Calculated properties

Q: What does PBE0-1/3 give for In5AlP6 [Pm]?
A: The computed band gap E_g is 2.9 eV.

Q: What does B3PW91 give for ordered Zr2FePtSb0.5As1.5 [C2] ((100)-plane biaxial strain: -4.5%)?
A: The computed min. direct gap is 2.288 eV.